Q: What does HSE06-D3(BJ)//r²SCAN+rVV10 give for the reaction Al(HCOO)* + F* + HCOOH(g) → Al(HCOO)2* + HF(g) at a top Al atom (originally bonded to 5 F) on α-AlF3(01-12), 5c site (1.92 nm² cell) (remark: not checked against measurements; a state may be metastable)?
A: The energy change on ligand uptake is 0.26 eV.

Task: estimate the RPBE//r²SCAN+rVV10 result for the reaction Ga(acac)* + F* + Sn(acac)2(g) → Ga(acac)2* + SnF(acac)(g) at a top Ga atom (originally bonded to 3 F and 2 O) on fluorinated beta-Ga2O3(010), 11.6 F/nm² (1.37 nm² cell) (remark: not checked against measurements; a state may be metastable; the surface is metastable, as it has a lower form).
Answer: energy change on ligand uptake 0.55 eV

Q: What does HSE06-D3(BJ)//r²SCAN+rVV10 give for the reaction Ga(CH3)2* + F* + CH4(g) → Ga(CH3)3* + HF(g) at a top Ga atom (originally bonded to 6 F) on hexacoordinate site on the (01-12) face of GaF3 (2.01 nm² cell) (remark: not checked against measurements; a state may be metastable)?
A: The energy change on ligand uptake is 1.59 eV.

Task: estimate the RPBE//r²SCAN+rVV10 result for the reaction Hf(tfac)* + Htfac(g) → Hf(tfac)2* + H* (on O) (tfac = trifluoroacetylacetonate) at a top Hf atom (originally bonded to 6 O) on unmodified (-111) face of monoclinic-phase HfO2 (1.31 nm² cell) (remark: not checked against measurements; a state may be metastable).
Answer: energy change on ligand uptake -0.35 eV

Q: What does HSE06-D3(BJ)//r²SCAN+rVV10 give for the reaction Al(Me2amd)* + F* + H(Me2amd)(g) → Al(Me2amd)2* + HF(g) (Me2amd = N,N'-dimethylacetamidinate) at a top Al atom (originally bonded to 3 F and 3 O) on surface-fluorinated α-Al2O3(0001), 10.2 F nm⁻² (in a rebuilt form of the surface, 1.37 nm² cell) (remark: not checked against measurements; the starting site has a lower form; the surface has many rebuilt forms, and lower ones may exist)?
A: The energy change on ligand uptake is -0.39 eV.

Task: estimate the ωB97M-V//r²SCAN+rVV10 result for the reaction Li* + NMe3(g) → Li(NMe3)* at a top Li atom (originally bonded to 5 F) on LiF(100) (1.18 nm² cell) (remark: not checked against measurements).
Answer: energy change on ligand uptake -0.58 eV

Task: estimate the RPBE//r²SCAN+rVV10 result for the reaction Sn(acac)* + Hacac(g) → Sn(acac)2* + H* (on O) at a top Sn atom (originally bonded to 5 O) on pristine rutile SnO2(110) (1.29 nm² cell) (remark: not checked against measurements; a state may be metastable; sensitive to the slab's thickness).
Answer: energy change on ligand uptake 1.07 eV

Task: estimate the rev-vdW-DF2//r²SCAN+rVV10 result for the reaction Hf(C2H5)2* + F* + C2H6(g) → Hf(C2H5)3* + HF(g) at a top Hf atom (originally bonded to 6 F) on amorphous HfF4 (1.39 nm² cell) (remark: not checked against measurements; one site of one small amorphous model).
Answer: energy change on ligand uptake 2.92 eV

Q: What does rev-vdW-DF2//r²SCAN+rVV10 give for the reaction Mg* + DME(g) → Mg(DME)* (DME = 1,2-dimethoxyethane) at a top Mg atom (originally bonded to 5 Cl) on MgCl2(10-14) (1.56 nm² cell) (remark: not checked against measurements)?
A: The energy change on ligand uptake is -1.20 eV.

Task: estimate the ωB97M-V//r²SCAN+rVV10 result for the reaction Hf(Me2amd)2* + F* + H(Me2amd)(g) → Hf(Me2amd)3* + HF(g) (Me2amd = N,N'-dimethylacetamidinate) at a top Hf atom (originally bonded to already come out onto the surface, 6.3 Å from its site, and has 6 F) on surface-fluorinated monoclinic HfO2(-111) (F coverage: 18.3 atoms/nm²) (in a rebuilt form of the surface, 1.31 nm² cell) (remark: not checked against measurements; includes a rearrangement of the surface; the surface has many rebuilt forms, and lower ones may exist; the surface is metastable, as it has a lower form).
Answer: energy change on ligand uptake 0.33 eV

Q: What does ωB97M-V//r²SCAN+rVV10 give for the reaction Zr* + F* + HBr(g) → ZrBr* + HF(g) at a top Zr atom (originally bonded to 6 F) on β-ZrF4 (-111) surface (1.80 nm² cell) (remark: not checked against measurements)?
A: The energy change on ligand uptake is 0.31 eV.

Task: estimate the HSE06-D3(BJ)//r²SCAN+rVV10 result for the reaction Zr(CH3)3* + F* + Al(CH3)3(g) → Zr(CH3)4* + AlF(CH3)2(g) at the added Zr atom (originally bonded to 6 F) on (100) surface of β-ZrF4 with one ZrF4 unit added (1.54 nm² cell) (remark: not checked against measurements).
Answer: energy change on ligand uptake 0.72 eV

Q: What does rev-vdW-DF2//r²SCAN+rVV10 give for the reaction Zr* + CH3COOH(g) → Zr(CH3COO)* + H* (on O) at a top Zr atom (originally bonded to 6 O) on unmodified (-111) face of monoclinic-phase ZrO2 (1.33 nm² cell) (remark: not checked against measurements)?
A: The energy change on ligand uptake is -2.45 eV.

Q: What does ωB97M-V//r²SCAN+rVV10 give for the reaction Sc* + F* + Al(CH3)3(g) → Sc(CH3)* + AlF(CH3)2(g) at a top Sc atom (originally bonded to 6 F) on ScF3(100) at its sixfold site (1.62 nm² cell) (remark: not checked against measurements)?
A: The energy change on ligand uptake is 0.49 eV.

Task: estimate the RPBE//r²SCAN+rVV10 result for the reaction Mg(OCH3)* + CH3OH(g) → Mg(OCH3)2* + H* (on O) at a top Mg atom (originally bonded to 5 O) on bare MgO(100) surface (1.41 nm² cell) (remark: not checked against measurements; a state may be metastable).
Answer: energy change on ligand uptake -0.74 eV

Q: What does RPBE//r²SCAN+rVV10 give for the reaction Ti(hfac)3* + Hhfac(g) → Ti(hfac)4* + H* (on O) at a top Ti atom (originally bonded to 5 O) on pristine rutile TiO2(110) (1.15 nm² cell) (remark: not checked against measurements; a state may be metastable; crowded by its periodic images; sensitive to the slab's thickness)?
A: The energy change on ligand uptake is 0.96 eV.

Q: What does r²SCAN+rVV10 give for the reaction Y* + H(Me2amd)(g) → Y(Me2amd)* + H* (on O) (Me2amd = N,N'-dimethylacetamidinate) at a top Y atom (originally bonded to 5 O) on bare bixbyite Y2O3(111) (1.94 nm² cell) (remark: not checked against measurements; a state may be metastable)?
A: The energy change on ligand uptake is -2.13 eV.

Task: estimate the r²SCAN+rVV10 result for the reaction Cu* + HCOOH(g) → Cu(HCOO)* + H* (on O) at a top Cu atom (originally bonded to 1 O) on bare Cu2O(111) (1.24 nm² cell) (remark: not checked against measurements).
Answer: energy change on ligand uptake -1.58 eV

Q: What does HSE06-D3(BJ)//r²SCAN+rVV10 give for the reaction Ni* + DME(g) → Ni(DME)* (DME = 1,2-dimethoxyethane) at a top Ni atom (originally bonded to 5 Cl) on NiCl2(10-14) (1.44 nm² cell) (remark: not checked against measurements)?
A: The energy change on ligand uptake is -1.03 eV.

Task: estimate the HSE06-D3(BJ)//r²SCAN+rVV10 result for the reaction Cu(acac)* + Cl* + Hacac(g) → Cu(acac)2* + HCl(g) at a top Cu atom (originally bonded to 4 Cl) on CuCl2(001) (1.67 nm² cell) (remark: not checked against measurements; a lower magnetic state may exist; a state is an ion pair, not a neutral adsorbed molecule; a state may be metastable; an electron also moves, which the equation doesn't show; its electronic state is in doubt).
Answer: energy change on ligand uptake 1.40 eV

Q: What does ωB97M-V//r²SCAN+rVV10 give for the reaction Si* + F* + SiCl4(g) → SiCl* + SiFCl3(g) at a top Si atom (originally bonded to 3 O and 1 F) on (101) surface of α-cristobalite SiO2 with 4.9 F/nm² (1.63 nm² cell) (remark: not checked against measurements)?
A: The energy change on ligand uptake is -0.02 eV.

Task: estimate the r²SCAN+rVV10 result for the reaction Ni* + HCOOH(g) → Ni(HCOO)* + H* (on O) at a top Ni atom (originally bonded to 5 O) on bare NiO(100) surface (1.38 nm² cell) (remark: not checked against measurements).
Answer: energy change on ligand uptake -1.51 eV

Q: What does r²SCAN+rVV10 give for the reaction ZnCl2* + en(g) → ZnCl2(en)* (en = ethylenediamine) at a top Zn atom (originally bonded to 3 O) on bare wurtzite ZnO(10-10) (1.34 nm² cell) (remark: not checked against measurements; a state may be metastable)?
A: The energy change on ligand uptake is -2.10 eV.

Task: estimate the RPBE//r²SCAN+rVV10 result for the reaction GaCl* + F* + HCl(g) → GaCl2* + HF(g) at a top Ga atom (originally bonded to 3 N and 3 F) on GaN(0001), with three F for every four top Ga atoms (1.40 nm² cell) (remark: not checked against measurements; the polar slab has an unscreened field).
Answer: energy change on ligand uptake -0.19 eV

Task: estimate the rev-vdW-DF2//r²SCAN+rVV10 result for the reaction In(C2H5)2* + F* + C2H6(g) → In(C2H5)3* + HF(g) at a top In atom (originally bonded to 3 O and 3 F) on F-terminated bixbyite In2O3(111) (3.4 F nm⁻²) (1.78 nm² cell) (remark: not checked against measurements; a state may be metastable).
Answer: energy change on ligand uptake 2.35 eV

Task: estimate the ωB97M-V//r²SCAN+rVV10 result for the reaction Co* + en(g) → Co(en)* (en = ethylenediamine) at a top Co atom (originally bonded to 5 Cl) on CoCl2(10-14) (1.49 nm² cell) (remark: not checked against measurements).
Answer: energy change on ligand uptake -1.99 eV

Q: What does rev-vdW-DF2//r²SCAN+rVV10 give for the reaction SrH* + F* + SiH4(g) → SrH2* + SiH3F(g) at a top Sr atom (originally bonded to 7 F) on SrF2(111) (1.29 nm² cell) (remark: not checked against measurements)?
A: The energy change on ligand uptake is 1.35 eV.